Relaxed structures from a DFT study of the reaction O-InMe2* + H2Se → O-InMe(SeH)* + CH4 (co-reactant's ligand exchange; following O-H* + InMe3 → O-InMe2* + CH4; the grafted In is bonded to one O and one OH of the surface) on α-cristobalite SiO2(101) with 4.9 single silanols per nm²

They can include metastable forms, forms that only their symmetry keeps from distorting, and reference structures, such as a clean host or a free molecule. Many lattices were held, and may come from another functional. Learned potentials proposed many of the starting structures, and made any amorphous part.

A slab (2 C, 23 H, 1 In, 64 O, 1 Se and 32 Si atoms), relaxed in r2SCAN+rVV10 with the first 40 atoms held:
123
Lattice="12.8567 0 0 -2.0524 12.6918 0 0 0 25" pbc="T T F"
H 7.08 2.814 6
H 3.353 5.987 6
H -0.375 9.16 6
H 8.755 12.333 6
H 1.73 0.184 6.474
H 10.859 3.357 6.474
H 7.132 6.53 6.474
H 3.405 9.703 6.474
O 5.86 1.102 7.332
O 2.133 4.275 7.332
O 11.262 7.448 7.332
O 7.535 10.621 7.332
Si 6.589 2.542 7.355
Si 2.862 5.715 7.355
Si -0.866 8.888 7.355
Si 8.264 12.061 7.355
Si 2.254 0.294 7.843
O 9.266 0.518 7.774
Si 11.383 3.467 7.843
O 5.539 3.691 7.774
Si 7.656 6.64 7.843
O 1.812 6.864 7.774
Si 3.929 9.813 7.843
O 10.942 10.037 7.774
O 0 2.816 7.898
O 9.129 5.989 7.898
O 5.402 9.162 7.898
O 1.675 12.335 7.898
Si 5.232 0.017 8.345
O 2.383 1.84 8.29
Si 1.505 3.19 8.345
O 11.512 5.013 8.29
Si 10.634 6.363 8.345
O 7.785 8.186 8.29
Si 6.907 9.536 8.345
O 4.058 11.358 8.29
O 7.806 2.577 8.414
O 4.078 5.75 8.414
O 0.351 8.923 8.414
O 9.48 12.096 8.414
Si 5.382 4.896 8.848
Si 9.101 1.718 8.851
O 10.408 2.668 8.869
O 6.683 5.852 8.865
Si 1.651 8.067 8.858
O 2.957 9.018 8.864
Si 10.777 11.237 8.855
O -0.776 12.193 8.866
O 5.243 0.647 9.837
O 1.528 3.791 9.844
O 10.663 7.002 9.825
O 6.972 10.188 9.813
O 8.85 1.142 10.341
O 10.551 10.666 10.348
O 5.21 4.339 10.354
O 1.467 7.503 10.362
O 9.271 5.282 11.236
O 5.487 8.493 11.163
Si 6.277 9.905 11.228
O 1.714 11.678 11.221
Si 4.566 0.385 11.284
O 0.042 2.159 11.294
Si 0.865 3.554 11.293
Si 10.011 6.726 11.269
O 5.238 11.101 11.539
O -0.13 4.787 11.612
O 8.956 7.903 11.612
O 3.6 1.625 11.659
Si 9.368 1.299 11.865
Si 5.698 4.56 11.881
Si 1.935 7.734 11.9
Si 11.056 10.835 11.88
O 10.832 0.647 12.005
O 7.166 3.943 12.138
O 3.416 7.124 12.142
O -0.334 10.211 12.06
O 9.505 2.852 12.291
O 5.806 6.125 12.277
Si 4.965 7.499 12.34
O 2.044 9.289 12.295
O -1.704 12.395 12.304
O 5.744 0.368 12.413
Si 12.351 1.071 12.368
O 2.018 3.559 12.429
Si 8.724 4.263 12.382
O 11.169 6.771 12.397
O 7.412 9.914 12.38
Si 1.188 10.675 12.412
Si 8.733 9.047 12.74
Si 5.017 12.193 12.703
O 8.334 0.498 12.833
Si 3.384 2.772 12.784
O 4.642 3.789 12.824
Si -0.361 5.913 12.754
O 0.903 6.915 12.847
O 10.007 10.034 12.829
O 12.477 1.77 13.832
O 8.967 4.956 13.839
O 5.221 8.264 13.77
O 1.359 11.396 13.808
H 6.126 8.184 14.114
H 5.009 10.409 14.057
O 4.747 11.347 14.102
H 9.88 4.925 14.162
O -0.712 5.187 14.173
O 8.356 8.338 14.162
O 3.178 2.159 14.274
H -0.298 4.331 14.339
H 8.738 7.469 14.335
H -0.131 1.176 14.558
H 3.972 1.833 14.713
H 2.067 0.652 15.211
H 2.899 8.678 15.18
H 5.707 1.205 15.324
In 2.658 11.35 15.434
Se -0.687 12.266 15.931
C 5.25 0.623 16.133
C 2.736 9.304 16.059
H 1.78 9.033 16.51
H 4.411 1.168 16.57
H 3.534 9.12 16.779
H 6.011 0.514 16.909
H 1.063 0.472 17.059

A slab (2 C, 23 H, 1 In, 64 O, 1 Se and 32 Si atoms), relaxed in r2SCAN+rVV10 with the first 40 atoms held:
123
Lattice="12.8567 0 0 -2.0524 12.6918 0 0 0 25" pbc="T T F"
H 7.08 2.814 6
H 3.353 5.987 6
H -0.375 9.16 6
H 8.755 12.333 6
H 1.73 0.184 6.474
H 10.859 3.357 6.474
H 7.132 6.53 6.474
H 3.405 9.703 6.474
O 5.86 1.102 7.332
O 2.133 4.275 7.332
O 11.262 7.448 7.332
O 7.535 10.621 7.332
Si 6.589 2.542 7.355
Si 2.862 5.715 7.355
Si -0.866 8.888 7.355
Si 8.264 12.061 7.355
Si 2.254 0.294 7.843
O 9.266 0.518 7.774
Si 11.383 3.467 7.843
O 5.539 3.691 7.774
Si 7.656 6.64 7.843
O 1.812 6.864 7.774
Si 3.929 9.813 7.843
O 10.942 10.037 7.774
O 0 2.816 7.898
O 9.129 5.989 7.898
O 5.402 9.162 7.898
O 1.675 12.335 7.898
Si 5.232 0.017 8.345
O 2.383 1.84 8.29
Si 1.505 3.19 8.345
O 11.512 5.013 8.29
Si 10.634 6.363 8.345
O 7.785 8.186 8.29
Si 6.907 9.536 8.345
O 4.058 11.358 8.29
O 7.806 2.577 8.414
O 4.078 5.75 8.414
O 0.351 8.923 8.414
O 9.48 12.096 8.414
Si 9.105 1.72 8.85
O 10.41 2.673 8.867
Si 5.379 4.894 8.853
O 6.683 5.847 8.867
Si 1.649 8.065 8.859
O 2.956 9.017 8.866
Si 10.776 11.238 8.855
O -0.775 12.192 8.868
O 5.262 0.633 9.84
O 1.539 3.818 9.829
O 10.676 7.013 9.819
O 6.931 10.172 9.825
O 8.897 1.155 10.347
O 5.192 4.327 10.359
O 1.449 7.493 10.358
O 10.533 10.686 10.352
O 0.093 2.128 11.243
O 9.24 5.309 11.192
O 5.489 8.489 11.237
O 1.764 11.629 11.238
Si 4.613 0.338 11.288
Si 0.868 3.549 11.264
Si 10.003 6.739 11.252
Si 6.269 9.911 11.269
O 3.596 1.556 11.642
O -0.157 4.744 11.606
O 8.966 7.924 11.597
O 5.251 11.115 11.611
Si 9.394 1.348 11.875
Si 5.687 4.529 11.889
Si 1.92 7.694 11.899
Si 11.053 10.832 11.88
O -0.335 10.201 12.016
O 10.861 0.705 12.075
O 7.166 3.931 12.118
O 3.399 7.078 12.116
O 9.54 2.91 12.273
O 5.771 6.084 12.305
O 2.021 9.241 12.321
O -1.693 12.389 12.333
O 5.76 0.364 12.432
Si 12.4 1.09 12.364
O 2.043 3.563 12.386
Si 8.717 4.296 12.352
O 11.158 6.749 12.386
Si 4.937 7.47 12.378
O 7.436 9.923 12.388
Si 1.184 10.633 12.406
Si 3.381 2.726 12.722
Si -0.385 5.877 12.745
Si 8.743 9.045 12.75
O 8.342 0.589 12.832
O 4.653 3.702 12.832
O 0.89 6.861 12.839
O 10.022 10.031 12.841
Si 5.062 12.227 12.78
O -0.211 1.865 13.785
O 8.952 5.026 13.795
O 5.121 8.177 13.835
O 1.335 11.314 13.822
H 9.863 4.998 14.127
O 3.066 2.024 14.205
H -0.455 4.21 14.231
O -0.739 5.13 14.154
H 6.03 8.226 14.169
O 8.394 8.307 14.159
O 4.954 11.525 14.233
H 8.689 7.393 14.259
H 4.688 10.598 14.253
H 2.124 2.138 14.42
H -0.082 1.288 14.572
H 6.68 2.41 14.62
H 6.943 4.079 15.165
C 6.526 3.112 15.441
In 1.332 12.613 15.36
H 5.459 3.213 15.632
H 5.965 0.324 16.02
Se -1.134 12.527 16.094
H 7.027 2.743 16.335
C 5.072 0.209 16.63
H 1.151 0.741 17.227
H 4.918 1.083 17.259
H 3.117 12.009 17.252

A slab (2 C, 23 H, 1 In, 64 O, 1 Se and 32 Si atoms), relaxed in r2SCAN+rVV10 with the first 40 atoms held:
123
Lattice="12.8567 0 0 -2.0524 12.6918 0 0 0 25" pbc="T T F"
H 7.08 2.814 6
H 3.353 5.987 6
H -0.375 9.16 6
H 8.755 12.333 6
H 1.73 0.184 6.474
H 10.859 3.357 6.474
H 7.132 6.53 6.474
H 3.405 9.703 6.474
O 5.86 1.102 7.332
O 2.133 4.275 7.332
O 11.262 7.448 7.332
O 7.535 10.621 7.332
Si 6.589 2.542 7.355
Si 2.862 5.715 7.355
Si -0.866 8.888 7.355
Si 8.264 12.061 7.355
Si 2.254 0.294 7.843
O 9.266 0.518 7.774
Si 11.383 3.467 7.843
O 5.539 3.691 7.774
Si 7.656 6.64 7.843
O 1.812 6.864 7.774
Si 3.929 9.813 7.843
O 10.942 10.037 7.774
O 0 2.816 7.898
O 9.129 5.989 7.898
O 5.402 9.162 7.898
O 1.675 12.335 7.898
Si 5.232 0.017 8.345
O 2.383 1.84 8.29
Si 1.505 3.19 8.345
O 11.512 5.013 8.29
Si 10.634 6.363 8.345
O 7.785 8.186 8.29
Si 6.907 9.536 8.345
O 4.058 11.358 8.29
O 7.806 2.577 8.414
O 4.078 5.75 8.414
O 0.351 8.923 8.414
O 9.48 12.096 8.414
Si 9.108 1.722 8.849
O 10.408 2.678 8.866
Si 5.376 4.889 8.855
O 6.679 5.847 8.866
Si 1.652 8.069 8.862
O 2.959 9.017 8.864
Si 10.779 11.238 8.852
O -0.776 12.195 8.866
O 5.278 0.658 9.82
O 1.517 3.834 9.824
O 10.658 7.008 9.822
O 6.904 10.167 9.833
O 5.178 4.286 10.342
O 10.559 10.663 10.345
O 8.936 1.151 10.353
O 1.462 7.54 10.379
Si 4.549 0.397 11.232
O 0.02 2.206 11.246
O 9.139 5.379 11.217
Si 9.959 6.777 11.25
O 1.717 11.677 11.177
Si 0.839 3.608 11.265
O 5.443 8.536 11.293
Si 6.232 9.949 11.28
O 3.536 1.625 11.512
O -0.156 4.837 11.592
O 8.954 8.003 11.567
O 5.237 11.181 11.608
Si 9.388 1.403 11.885
Si 5.619 4.502 11.887
Si 1.901 7.775 11.927
Si 11.055 10.885 11.873
O -0.341 10.267 12.101
O 10.841 0.78 12.208
O 9.502 2.972 12.241
O 7.104 3.925 12.157
O 5.711 6.074 12.228
O 3.361 7.142 12.199
O -1.696 12.458 12.231
O 2.012 9.328 12.343
O 5.694 0.429 12.386
Si 12.403 1.15 12.388
O 1.997 3.597 12.394
Si 8.646 4.337 12.365
O 11.098 6.782 12.398
Si 4.921 7.47 12.412
O 7.406 9.981 12.399
Si 1.187 10.734 12.416
Si 3.305 2.691 12.711
Si -0.413 5.948 12.745
Si 8.732 9.113 12.722
Si 4.998 12.325 12.726
O 8.312 0.64 12.827
O 4.578 3.69 12.83
O 0.83 6.973 12.849
O 9.99 10.122 12.836
O 8.892 5.033 13.822
O 1.396 11.547 13.77
O -0.186 1.806 13.856
O 5.201 8.071 13.893
H 3.173 0.914 14.056
O 2.955 1.866 14.071
H 9.805 4.992 14.145
O 8.406 8.37 14.143
H 0.738 1.774 14.154
O -0.766 5.211 14.156
H 6.13 8.156 14.15
O 4.753 11.642 14.201
H -0.355 4.355 14.328
H 8.735 7.469 14.258
H 8.215 12.001 14.542
H 5.567 11.49 14.737
H 2.163 8.617 15.054
In 2.693 11.24 15.417
H 5.194 1.21 15.632
H 8.008 10.184 15.569
H 3.747 8.764 15.829
C 2.726 9.142 15.828
Se 7.643 11.584 15.83
C 4.877 0.466 16.364
H 3.912 0.773 16.771
H 2.265 8.949 16.798
H 5.606 0.435 17.177

A slab (2 C, 23 H, 1 In, 64 O, 1 Se and 32 Si atoms), relaxed in r2SCAN+rVV10 with the first 40 atoms held:
123
Lattice="12.8567 0 0 -2.0524 12.6918 0 0 0 25" pbc="T T F"
H 7.08 2.814 6
H 3.353 5.987 6
H -0.375 9.16 6
H 8.755 12.333 6
H 1.73 0.184 6.474
H 10.859 3.357 6.474
H 7.132 6.53 6.474
H 3.405 9.703 6.474
O 5.86 1.102 7.332
O 2.133 4.275 7.332
O 11.262 7.448 7.332
O 7.535 10.621 7.332
Si 6.589 2.542 7.355
Si 2.862 5.715 7.355
Si -0.866 8.888 7.355
Si 8.264 12.061 7.355
Si 2.254 0.294 7.843
O 9.266 0.518 7.774
Si 11.383 3.467 7.843
O 5.539 3.691 7.774
Si 7.656 6.64 7.843
O 1.812 6.864 7.774
Si 3.929 9.813 7.843
O 10.942 10.037 7.774
O 0 2.816 7.898
O 9.129 5.989 7.898
O 5.402 9.162 7.898
O 1.675 12.335 7.898
Si 5.232 0.017 8.345
O 2.383 1.84 8.29
Si 1.505 3.19 8.345
O 11.512 5.013 8.29
Si 10.634 6.363 8.345
O 7.785 8.186 8.29
Si 6.907 9.536 8.345
O 4.058 11.358 8.29
O 7.806 2.577 8.414
O 4.078 5.75 8.414
O 0.351 8.923 8.414
O 9.48 12.096 8.414
Si 9.108 1.721 8.848
O 10.408 2.677 8.865
Si 5.375 4.889 8.855
O 6.679 5.846 8.867
Si 1.65 8.07 8.857
O 2.96 9.014 8.866
Si 10.781 11.239 8.851
O -0.775 12.196 8.865
O 5.289 0.651 9.823
O 1.534 3.842 9.818
O 10.635 7.001 9.829
O 6.914 10.152 9.838
O 8.939 1.135 10.347
O 5.164 4.298 10.345
O 10.583 10.665 10.346
O 1.431 7.543 10.37
Si 4.586 0.37 11.244
O 0.045 2.196 11.218
O 1.781 11.635 11.189
Si 0.86 3.598 11.257
O 9.16 5.375 11.27
Si 9.975 6.776 11.282
O 5.474 8.507 11.313
Si 6.271 9.916 11.295
O 3.558 1.58 11.537
O -0.137 4.818 11.596
O 8.979 8.002 11.632
O 5.258 11.138 11.623
Si 9.419 1.385 11.872
Si 5.635 4.476 11.885
Si 1.91 7.738 11.906
Si -1.755 10.894 11.866
O 7.116 3.873 12.103
O 3.375 7.083 12.097
O -0.297 10.259 12.086
O 10.876 0.758 12.171
O 9.525 2.951 12.228
O -1.633 12.469 12.215
O 5.74 6.042 12.271
O 5.738 0.404 12.394
Si 12.433 1.143 12.362
O 2.022 3.573 12.383
Si 8.646 4.302 12.377
O 11.144 6.774 12.396
Si 4.922 7.423 12.394
O 2.054 9.283 12.365
O 7.442 9.961 12.409
Si 1.233 10.696 12.421
Si 3.323 2.667 12.716
Si 5.043 12.299 12.724
O 8.357 0.607 12.823
O 4.599 3.661 12.831
Si -0.387 5.923 12.757
Si 8.792 9.138 12.774
O 10.037 10.161 12.841
O 0.868 6.939 12.855
O -0.178 1.814 13.829
O 1.442 11.502 13.782
O 8.786 4.93 13.866
O 5.214 7.966 13.899
H 3.173 0.907 14.071
H 0.741 1.784 14.141
O 2.963 1.859 14.086
H 9.68 5.105 14.189
O -0.714 5.184 14.168
O 4.815 11.609 14.207
H -0.404 4.277 14.28
O 8.659 8.499 14.263
H 4.623 8.629 14.271
H 7.962 7.844 14.387
H 8.216 12.165 14.612
H 5.636 11.531 14.76
H 2.604 8.596 15.005
H 8.068 10.242 15.435
In 2.761 11.299 15.41
H 5.232 1.266 15.636
C 2.882 9.203 15.87
Se 7.668 11.6 15.852
H 3.864 8.903 16.243
C 4.902 0.521 16.362
H 3.923 0.819 16.74
H 2.158 8.991 16.661
H 5.609 0.494 17.193

A slab (2 C, 23 H, 1 In, 64 O, 1 Se and 32 Si atoms), relaxed in r2SCAN+rVV10 with the first 40 atoms held:
123
Lattice="12.8567 0 0 -2.0524 12.6918 0 0 0 25" pbc="T T F"
H 7.08 2.814 6
H 3.353 5.987 6
H -0.375 9.16 6
H 8.755 12.333 6
H 1.73 0.184 6.474
H 10.859 3.357 6.474
H 7.132 6.53 6.474
H 3.405 9.703 6.474
O 5.86 1.102 7.332
O 2.133 4.275 7.332
O 11.262 7.448 7.332
O 7.535 10.621 7.332
Si 6.589 2.542 7.355
Si 2.862 5.715 7.355
Si -0.866 8.888 7.355
Si 8.264 12.061 7.355
Si 2.254 0.294 7.843
O 9.266 0.518 7.774
Si 11.383 3.467 7.843
O 5.539 3.691 7.774
Si 7.656 6.64 7.843
O 1.812 6.864 7.774
Si 3.929 9.813 7.843
O 10.942 10.037 7.774
O 0 2.816 7.898
O 9.129 5.989 7.898
O 5.402 9.162 7.898
O 1.675 12.335 7.898
Si 5.232 0.017 8.345
O 2.383 1.84 8.29
Si 1.505 3.19 8.345
O 11.512 5.013 8.29
Si 10.634 6.363 8.345
O 7.785 8.186 8.29
Si 6.907 9.536 8.345
O 4.058 11.358 8.29
O 7.806 2.577 8.414
O 4.078 5.75 8.414
O 0.351 8.923 8.414
O 9.48 12.096 8.414
Si 9.108 1.722 8.849
O 10.408 2.678 8.866
Si 5.376 4.888 8.855
O 6.679 5.847 8.867
Si 1.652 8.069 8.864
O 2.959 9.018 8.863
Si 10.779 11.238 8.851
O -0.777 12.195 8.866
O 5.28 0.658 9.819
O 1.514 3.832 9.825
O 10.657 7.007 9.823
O 6.903 10.171 9.831
O 5.179 4.28 10.34
O 10.557 10.66 10.343
O 8.935 1.151 10.353
O 1.467 7.551 10.385
Si 4.547 0.398 11.228
O 9.139 5.377 11.219
Si 9.956 6.777 11.249
O 1.714 11.678 11.17
O 0.01 2.213 11.252
Si 0.836 3.61 11.267
O 5.442 8.536 11.285
Si 6.23 9.95 11.279
O 3.534 1.626 11.505
O -0.153 4.845 11.594
O 8.95 8.002 11.564
O 5.232 11.178 11.612
Si 9.385 1.4 11.887
Si 5.617 4.498 11.885
Si 1.901 7.788 11.936
Si 11.051 10.885 11.87
O -0.345 10.267 12.101
O 10.837 0.776 12.212
O 9.499 2.969 12.244
O 7.103 3.924 12.159
O 5.708 6.071 12.218
O 3.361 7.154 12.211
O -1.699 12.458 12.223
O 5.689 0.428 12.385
Si 12.399 1.148 12.389
O 1.994 3.595 12.397
Si 8.645 4.335 12.366
O 11.094 6.785 12.399
Si 4.926 7.47 12.405
O 2.012 9.341 12.355
O 7.403 9.979 12.399
Si 1.181 10.744 12.414
Si 3.303 2.688 12.708
Si -0.413 5.958 12.745
Si 8.73 9.112 12.719
Si 4.992 12.324 12.728
O 8.307 0.637 12.828
O 4.576 3.688 12.829
O 9.986 10.122 12.835
O 0.827 6.984 12.852
O 8.891 5.032 13.823
O 1.382 11.574 13.76
O -0.187 1.794 13.861
O 5.22 8.068 13.885
H 3.162 0.9 14.034
O 2.958 1.857 14.064
H 9.805 4.994 14.143
H 6.149 8.155 14.142
O 8.402 8.368 14.14
H 0.738 1.764 14.155
O -0.767 5.223 14.158
O 4.742 11.645 14.205
H -0.335 4.382 14.346
H 8.732 7.467 14.253
H 8.215 11.985 14.53
H 5.556 11.491 14.74
H 3.348 8.666 15.088
In 2.666 11.257 15.419
H 1.628 8.786 15.528
H 5.169 1.222 15.637
H 8.006 10.181 15.58
C 2.634 9.149 15.753
Se 7.648 11.585 15.826
C 4.879 0.474 16.376
H 3.928 0.775 16.82
H 2.882 8.903 16.786
H 5.637 0.436 17.161

A slab (2 C, 23 H, 1 In, 64 O, 1 Se and 32 Si atoms), relaxed in r2SCAN+rVV10 with the first 40 atoms held:
123
Lattice="12.8567 0 0 -2.0524 12.6918 0 0 0 25" pbc="T T F"
H 7.08 2.814 6
H 3.353 5.987 6
H -0.375 9.16 6
H 8.755 12.333 6
H 1.73 0.184 6.474
H 10.859 3.357 6.474
H 7.132 6.53 6.474
H 3.405 9.703 6.474
O 5.86 1.102 7.332
O 2.133 4.275 7.332
O 11.262 7.448 7.332
O 7.535 10.621 7.332
Si 6.589 2.542 7.355
Si 2.862 5.715 7.355
Si -0.866 8.888 7.355
Si 8.264 12.061 7.355
Si 2.254 0.294 7.843
O 9.266 0.518 7.774
Si 11.383 3.467 7.843
O 5.539 3.691 7.774
Si 7.656 6.64 7.843
O 1.812 6.864 7.774
Si 3.929 9.813 7.843
O 10.942 10.037 7.774
O 0 2.816 7.898
O 9.129 5.989 7.898
O 5.402 9.162 7.898
O 1.675 12.335 7.898
Si 5.232 0.017 8.345
O 2.383 1.84 8.29
Si 1.505 3.19 8.345
O 11.512 5.013 8.29
Si 10.634 6.363 8.345
O 7.785 8.186 8.29
Si 6.907 9.536 8.345
O 4.058 11.358 8.29
O 7.806 2.577 8.414
O 4.078 5.75 8.414
O 0.351 8.923 8.414
O 9.48 12.096 8.414
Si 9.108 1.721 8.849
O 10.408 2.678 8.866
Si 5.377 4.888 8.854
O 6.679 5.848 8.867
Si 1.653 8.07 8.863
O 2.96 9.018 8.864
Si 10.779 11.238 8.851
O -0.777 12.195 8.866
O 5.281 0.662 9.818
O 1.512 3.832 9.826
O 10.658 7.007 9.823
O 6.902 10.173 9.831
O 5.18 4.279 10.339
O 10.56 10.655 10.341
O 8.936 1.143 10.351
O 1.469 7.552 10.385
Si 4.547 0.406 11.228
O 9.133 5.387 11.225
Si 9.955 6.783 11.25
O 1.71 11.688 11.17
O 0.004 2.225 11.262
Si 0.835 3.619 11.27
O 5.443 8.542 11.289
Si 6.229 9.956 11.279
O 3.536 1.637 11.503
O -0.146 4.86 11.596
O 8.954 8.014 11.561
O 5.231 11.183 11.614
Si 9.386 1.4 11.884
Si 5.618 4.501 11.884
Si 1.905 7.795 11.933
Si 11.056 10.889 11.866
O -0.341 10.271 12.101
O 10.836 0.776 12.216
O 9.5 2.971 12.228
O 7.103 3.926 12.165
O 5.709 6.075 12.212
O 3.363 7.159 12.212
O -1.694 12.465 12.203
O 2.018 9.35 12.347
O 5.689 0.435 12.385
Si 12.399 1.149 12.391
O 1.995 3.603 12.398
Si 8.646 4.335 12.367
O 11.093 6.792 12.399
Si 4.928 7.473 12.407
O 7.405 9.989 12.397
Si 1.184 10.75 12.413
Si 3.303 2.695 12.709
Si -0.411 5.972 12.747
Si 8.732 9.124 12.716
Si 4.991 12.33 12.729
O 8.306 0.643 12.827
O 4.575 3.697 12.83
O 9.99 10.132 12.834
O 0.828 7 12.852
O 8.898 5.017 13.829
O 1.386 11.576 13.761
O -0.184 1.774 13.87
O 5.228 8.065 13.888
H 3.169 0.907 14.037
O 2.959 1.862 14.064
H 9.813 4.978 14.146
H 6.159 8.144 14.141
O 8.399 8.381 14.137
H 0.743 1.755 14.155
O -0.769 5.245 14.163
O 4.741 11.655 14.208
H 8.766 7.498 14.274
H -0.289 4.442 14.394
H 8.216 12.022 14.55
H 5.555 11.493 14.741
H 3.484 8.68 15.257
H 1.714 8.751 15.392
In 2.666 11.26 15.422
H 8.01 10.179 15.527
H 5.184 1.222 15.67
C 2.653 9.152 15.779
Se 7.643 11.572 15.826
C 4.839 0.477 16.388
H 3.861 0.786 16.763
H 2.722 8.933 16.846
H 5.539 0.435 17.224

A slab (2 C, 21 H, 1 In, 64 O and 32 Si atoms), relaxed in r2SCAN+rVV10 with the first 40 atoms held:
120
Lattice="12.8567 0 0 -2.0524 12.6918 0 0 0 25" pbc="T T F"
H 7.08 2.814 6
H 3.353 5.987 6
H -0.375 9.16 6
H 8.755 12.333 6
H 1.73 0.184 6.474
H 10.859 3.357 6.474
H 7.132 6.53 6.474
H 3.405 9.703 6.474
O 5.86 1.102 7.332
O 2.133 4.275 7.332
O 11.262 7.448 7.332
O 7.535 10.621 7.332
Si 6.589 2.542 7.355
Si 2.862 5.715 7.355
Si -0.866 8.888 7.355
Si 8.264 12.061 7.355
Si 2.254 0.294 7.843
O 9.266 0.518 7.774
Si 11.383 3.467 7.843
O 5.539 3.691 7.774
Si 7.656 6.64 7.843
O 1.812 6.864 7.774
Si 3.929 9.813 7.843
O 10.942 10.037 7.774
O 0 2.816 7.898
O 9.129 5.989 7.898
O 5.402 9.162 7.898
O 1.675 12.335 7.898
Si 5.232 0.017 8.345
O 2.383 1.84 8.29
Si 1.505 3.19 8.345
O 11.512 5.013 8.29
Si 10.634 6.363 8.345
O 7.785 8.186 8.29
Si 6.907 9.536 8.345
O 4.058 11.358 8.29
O 7.806 2.577 8.414
O 4.078 5.75 8.414
O 0.351 8.923 8.414
O 9.48 12.096 8.414
Si 9.105 1.719 8.854
O 10.408 2.675 8.867
Si 5.377 4.892 8.859
O 6.681 5.846 8.867
Si 1.652 8.07 8.862
O 2.96 9.017 8.864
Si 10.778 11.238 8.853
O -0.776 12.193 8.866
O 5.281 0.643 9.828
O 1.516 3.832 9.824
O 10.645 6.997 9.828
O 6.948 10.177 9.82
O 10.55 10.664 10.345
O 8.909 1.149 10.356
O 5.173 4.336 10.366
O 1.46 7.557 10.385
Si 4.554 0.386 11.243
O 0.014 2.193 11.234
O 9.159 5.344 11.24
O 5.465 8.491 11.2
Si 6.245 9.913 11.237
O 1.701 11.677 11.188
Si 0.829 3.596 11.26
Si 9.954 6.758 11.261
O 3.561 1.628 11.522
O 5.21 11.119 11.536
O -0.164 4.827 11.587
O 8.938 7.974 11.583
Si 9.354 1.359 11.9
Si 5.601 4.528 11.92
Si 1.884 7.792 11.937
Si 11.028 10.879 11.879
O -0.365 10.264 12.107
O 10.825 0.769 12.179
O 7.084 3.951 12.183
O 3.36 7.19 12.207
O -1.717 12.45 12.244
O 9.44 2.923 12.29
O 5.687 6.092 12.324
O 5.703 0.385 12.4
Si 12.38 1.144 12.38
O 1.987 3.587 12.389
Si 8.636 4.319 12.392
O 11.102 6.778 12.401
Si 4.922 7.509 12.383
O 1.987 9.341 12.375
O 7.376 9.951 12.392
Si 1.155 10.746 12.43
Si 3.297 2.689 12.718
Si -0.414 5.936 12.744
Si 8.708 9.093 12.735
Si 4.988 12.228 12.69
O 8.295 0.541 12.823
O 4.558 3.703 12.847
O 0.831 6.96 12.849
O 9.967 10.1 12.83
O -0.213 1.827 13.838
O 8.89 5.02 13.845
O 5.226 8.273 13.802
O 1.347 11.571 13.779
H 3.133 0.896 14.033
H 0.707 1.785 14.143
O 2.94 1.854 14.068
H 6.14 8.194 14.122
O 8.348 8.356 14.146
H 5.028 10.457 14.065
O 4.725 11.383 14.095
H 9.805 4.984 14.162
O -0.758 5.19 14.154
H -0.385 4.312 14.294
H 8.713 7.474 14.291
H 2.952 8.667 14.977
H 5.393 1.25 15.433
In 2.682 11.322 15.409
C 2.658 9.232 15.861
H 1.64 8.95 16.136
C 5.014 0.59 16.216
H 4.073 1.001 16.583
H 3.33 8.982 16.683
H 5.733 0.558 17.036

A slab (2 C, 21 H, 1 In, 64 O and 32 Si atoms), relaxed in r2SCAN+rVV10 with the first 40 atoms held:
120
Lattice="12.8567 0 0 -2.0524 12.6918 0 0 0 25" pbc="T T F"
H 7.08 2.814 6
H 3.353 5.987 6
H -0.375 9.16 6
H 8.755 12.333 6
H 1.73 0.184 6.474
H 10.859 3.357 6.474
H 7.132 6.53 6.474
H 3.405 9.703 6.474
O 5.86 1.102 7.332
O 2.133 4.275 7.332
O 11.262 7.448 7.332
O 7.535 10.621 7.332
Si 6.589 2.542 7.355
Si 2.862 5.715 7.355
Si -0.866 8.888 7.355
Si 8.264 12.061 7.355
Si 2.254 0.294 7.843
O 9.266 0.518 7.774
Si 11.383 3.467 7.843
O 5.539 3.691 7.774
Si 7.656 6.64 7.843
O 1.812 6.864 7.774
Si 3.929 9.813 7.843
O 10.942 10.037 7.774
O 0 2.816 7.898
O 9.129 5.989 7.898
O 5.402 9.162 7.898
O 1.675 12.335 7.898
Si 5.232 0.017 8.345
O 2.383 1.84 8.29
Si 1.505 3.19 8.345
O 11.512 5.013 8.29
Si 10.634 6.363 8.345
O 7.785 8.186 8.29
Si 6.907 9.536 8.345
O 4.058 11.358 8.29
O 7.806 2.577 8.414
O 4.078 5.75 8.414
O 0.351 8.923 8.414
O 9.48 12.096 8.414
Si 9.105 1.719 8.854
O 10.408 2.675 8.867
Si 5.377 4.891 8.859
O 6.682 5.845 8.867
Si 1.652 8.071 8.863
O 2.961 9.017 8.864
Si 10.777 11.237 8.852
O -0.776 12.193 8.866
O 5.283 0.648 9.826
O 1.514 3.831 9.825
O 10.646 6.995 9.829
O 6.948 10.182 9.818
O 10.544 10.659 10.341
O 8.911 1.146 10.356
O 5.172 4.333 10.366
O 1.465 7.563 10.389
Si 4.552 0.39 11.238
O 0.007 2.202 11.243
O 9.155 5.347 11.245
O 5.468 8.493 11.196
Si 6.244 9.917 11.234
O 1.697 11.682 11.177
Si 0.827 3.602 11.262
Si 9.953 6.76 11.262
O 3.559 1.633 11.516
O 5.209 11.122 11.533
O -0.157 4.84 11.589
O 8.939 7.978 11.58
Si 9.352 1.358 11.901
Si 5.6 4.527 11.919
Si 1.887 7.805 11.941
Si 11.026 10.879 11.873
O -0.367 10.262 12.095
O 10.823 0.768 12.187
O 7.083 3.953 12.186
O 3.362 7.202 12.217
O -1.717 12.451 12.229
O 9.438 2.923 12.287
O 5.684 6.093 12.318
O 5.699 0.388 12.397
Si 12.378 1.143 12.383
O 1.987 3.591 12.39
Si 8.635 4.319 12.396
O 11.1 6.782 12.403
Si 4.926 7.513 12.38
O 1.988 9.355 12.377
O 7.377 9.957 12.387
Si 1.148 10.756 12.419
Si 3.295 2.69 12.716
Si -0.411 5.949 12.746
Si 8.708 9.097 12.732
Si 4.982 12.228 12.689
O 8.289 0.542 12.823
O 4.558 3.702 12.848
O 9.967 10.102 12.83
O 0.83 6.978 12.852
O -0.209 1.808 13.846
O 8.892 5.014 13.85
O 5.246 8.275 13.798
O 1.328 11.593 13.764
H 3.123 0.891 14.021
H 0.715 1.773 14.142
O 2.937 1.852 14.064
H 6.168 8.208 14.099
O 8.34 8.361 14.142
H 5.01 10.455 14.06
O 4.711 11.382 14.091
H 9.806 4.975 14.168
O -0.754 5.206 14.157
H -0.352 4.345 14.32
H 8.715 7.486 14.299
H 3.381 8.705 15.266
H 5.393 1.237 15.444
In 2.65 11.317 15.399
H 1.624 8.836 15.466
C 2.587 9.218 15.81
C 4.993 0.579 16.218
H 4.048 0.997 16.566
H 2.696 9.015 16.876
H 5.696 0.54 17.051
